PBEsol gives ScInTe3 in P21/m a bulk modulus B_0 of 27 GPa. PBEsol gives ordered InBr0.75Cl0.25 in Cm a longitudinal wave speed c_L in a polycrystal of 2.545 km s⁻¹, a S-wave velocity of the polycrystalline material of 1.333 km s⁻¹ and a Debye temperature derived from elastic moduli of 143.4 K. PET-OMat-S (machine-learned potential) gives MgCdGe2BiAs3 in P1 a formation energy of -0.08 eV atom⁻¹. PET-OMAD-S (machine-learned potential) gives Mg4VSbAs6 in Cm (same cell size and shape as Mg4VPAs6) (remark: without LO-TO splitting) an ω_max(Γ) of 373 cm-1.